Computed values

1. HfZrO4(100) surface (Cmmm, no. 65), 13.8 Å film: rev-vdW-DF2 surface energy 1.2 J m-2
2. YAlN2 (P3m1), (11-20) surface, 6.9 Å film: HSEsol EA 1.7 eV
3. rhombohedral LiNbO3 (R3c, no. 161), point defect Pb_Li, 1 in 8: SevenNet-0 (machine-learned potential) substitutional energy 3.0 eV
4. LiCaGaAs2(11-20) surface (P3m1, no. 156), 8.3 Å film: revPBE+D3(BJ) EA 3.3 eV
5. zinc-blende SiGe(110) surface, 5.9 Å film, hydrogen-capped: DFT (PBE) calculated band gap 1.7 eV [experiment: Si0.5Ge0.5 (alloy, amorphous): optical gap = 1.43 eV (film, hydrogenated a-Si,Ge:H, about 50 at.% Ge, magnetron sputtered, Tauc plot)]
6. InGaSSe (R3m, no. 160), 2D form, 1 layer: HSE06@PBE (remark: doubtful) EA 3.7 eV
7. Pd4Se5S3 (R3, no. 146): DFT (PBE) (remark: doubtful: the cell and its end members may not have kept one structure) alloy formation enthalpy from the Pa-3 parent compounds PdSe2 and PdS2 18.79 meV/atom
8. NbP (I4_1md, no. 109), point defect Se_P, 1 in 18: DFT (PBEsol) substitutional energy 0.5 eV
9. LaAgAl3(100) surface (I4mm, no. 107), 13.1 Å film: PET-MAD-S 1.6 (machine-learned potential) surface energy 1.2 J m-2
10. AlBP2(11-20) surface (P3m1, no. 156), 13.9 Å film: HSE06@PBE calculated minimum vertical band gap 1.460 eV
11. Janus SnSSe (P3m1, no. 156), 2D form, 5 layers: DFT-LDA calculated minimum vertical band gap 0.631 eV
12. Cr2CN(0001) surface (P-3m1, no. 164), 8.1 Å film: DFT (PBE) surface energy 0.6 J m-2
13. Fe2CoNi(110) surface (Pmmm, no. 47), 8.1 Å film: DFT-LDA density of electronic states g(E) within roughly 0.2 eV on either side of the Fermi level 1.161 states/eV per atom, spin polarization near EF -49.05 %, highest spin moment of any atom 2.712 μ_B
14. FeB(001) surface (Pnma, no. 62), 7.9 Å film: DFT (PBEsol) surface energy 3.3 J m-2
15. TiSb2(101) surface (I4/mcm, no. 140), 6.5 Å film: r2SCAN meta-GGA work function Φ 4.4 eV
16. Sn2Sb4S3Te5 (Pm): rev-vdW-DF2 enthalpy of formation -0.2 eV per atom